[r2SCAN] Th₂Ag₂TlPb [P3m1]: density = 11.64 g/cm³, energy above competing phases = 3 meV/atom, cohesive energy = 4.03 eV/atom, states at Fermi level = 0.46 per eV per atom
[r2SCAN+rVV10] Ca₂Pd₂In [C2/c]: density = 6.00 g/cm³, energy above competing phases = -35 meV/atom, cohesive energy = 3.94 eV/atom, states at Fermi level = 0.28 per eV per atom
[r2SCAN+rVV10] ikunolite (Bi₄S₃): density = 7.76 g/cm³, energy above competing phases = 42 meV/atom, cohesive energy = 3.06 eV/atom, states at Fermi level = 0.12 per eV per atom; vs experiment: density 7.97 g/cm³ (ikunolite)
[r2SCAN+rVV10] SiO2 [Cmc21]: density = 1.99 g/cm³, energy above competing phases = 31 meV/atom, cohesive energy = 6.53 eV/atom; vs experiment: SiO2 (tridymite, orthorhombic): density 2.27 g/cm³; SiO2 (α-quartz, P3121): cohesive energy 6.3861 eV per atom (0 K)
[r2SCAN+rVV10] NaBCl₄ [I4₁/a]: density = 2.16 g/cm³, cohesive energy = 3.56 eV/atom
[r2SCAN+rVV10] Ti₂O₃(OH)₂·2H₂O [C2/m]: density = 2.66 g/cm³, energy above competing phases = 26 meV/atom, cohesive energy = 4.89 eV/atom
[r2SCAN] AcPt₂ [P6/mmm]: density = 13.89 g/cm³, cohesive energy = 6.08 eV/atom, states at Fermi level = 1.078 per eV per atom
[r2SCAN] AcAu [Pm-3m]: density = 11.88 g/cm³, energy above competing phases = 59 meV/atom, cohesive energy = 4.31 eV/atom, states at Fermi level = 0.53 per eV per atom
[r2SCAN] NaInTe₂ [I-42d]: density = 4.25 g/cm³, energy above competing phases = -15 meV/atom, cohesive energy = 2.76 eV/atom
[r2SCAN] barium antimonate [P-31m]: density = 5.56 g/cm³, energy above competing phases = -155 meV/atom, cohesive energy = 4.76 eV/atom
[r2SCAN+rVV10] SrGa2Te4 [I-4]: density = 5.15 g/cm³, cohesive energy = 3.39 eV/atom
[r2SCAN+rVV10] Rb₃(NO₂)I₂ [C2]: density = 3.35 g/cm³, energy above competing phases = 16 meV/atom, cohesive energy = 3.34 eV/atom
[r2SCAN] SmTh [R-3m]: density = 9.70 g/cm³, states at Fermi level = 1.371 per eV per atom
[r2SCAN] CaZnN [P4/nmm]: density = 4.23 g/cm³, energy above competing phases = 137 meV/atom, states at Fermi level = 0.37 per eV per atom
[r2SCAN] Hf3Ge2 [P4/mbm]: density = 12.06 g/cm³, energy above competing phases = -13 meV/atom, cohesive energy = 6.13 eV/atom, states at Fermi level = 0.60 per eV per atom
[r2SCAN] α-TiCr₂: density = 6.35 g/cm³, energy above competing phases = 82 meV/atom, cohesive energy = 3.80 eV/atom, states at Fermi level = 0.46 per eV per atom
[PBEsol] RbBaLaTi₃O₉ [Cm]: density = 5.84 g/cm³
[r2SCAN] LaPdAl₃ [I4mm]: density = 5.30 g/cm³, energy above competing phases = -17 meV/atom, cohesive energy = 4.51 eV/atom, states at Fermi level = 0.47 per eV per atom
[r2SCAN] Mg₆CoGe₂H₆ [I4/mmm]: density = 3.08 g/cm³, cohesive energy = 2.73 eV/atom, states at Fermi level = 0.129 per eV per atom
[r2SCAN] TbN [Fm-3m]: density = 9.59 g/cm³, energy above competing phases = -324 meV/atom; vs experiment: density 9.55 g/cm³ (cubic, 298 K)
[r2SCAN+rVV10] Tl₂Se₃Cl₂ [C2]: density = 5.75 g/cm³, cohesive energy = 2.87 eV/atom
[PBEsol] Ca₄BiAsI₂ [R-3m]: density = 4.53 g/cm³
[r2SCAN] Mg₂TlGa [Fm-3m]: density = 6.28 g/cm³, energy above competing phases = 76 meV/atom, cohesive energy = 2.13 eV/atom, states at Fermi level = 0.32 per eV per atom
[r2SCAN] Ba2CoS3 [Pnma]: density = 4.50 g/cm³, energy above competing phases = -2 meV/atom, cohesive energy = 4.73 eV/atom
[r2SCAN] TaMo₂C [I4/mmm]: density = 11.59 g/cm³, cohesive energy = 7.02 eV/atom, states at Fermi level = 0.36 per eV per atom
[r2SCAN] Y₂Mo₃Sn₄ [P2₁/c]: density = 8.17 g/cm³, energy above competing phases = 209 meV/atom, cohesive energy = 4.46 eV/atom, states at Fermi level = 0.36 per eV per atom
[r2SCAN+rVV10] Cs₂PtSb₂ [Cmcm]: density = 6.10 g/cm³, energy above competing phases = -27 meV/atom, cohesive energy = 3.26 eV/atom
[r2SCAN] Ca₂AuSb [Fm-3m]: density = 6.30 g/cm³, energy above competing phases = 24 meV/atom, cohesive energy = 3.55 eV/atom
[r2SCAN] barium zincate [Cmcm]: density = 5.27 g/cm³, energy above competing phases = 193 meV/atom, cohesive energy = 4.37 eV/atom
[vdW-DF-cx] TmPtOS₂Cl [P-3m1]: density = 7.16 g/cm³
[r2SCAN] KTaSiO₅ [P4₁]: density = 4.56 g/cm³, energy above competing phases = 18 meV/atom, cohesive energy = 6.43 eV/atom
[r2SCAN] MoO3·2H2O [Cm]: density = 2.71 g/cm³, energy above competing phases = 10 meV/atom, cohesive energy = 4.36 eV/atom; vs experiment: H2MoO4(H2O) (P21/c): density 3.1 g/cm³ (298 K)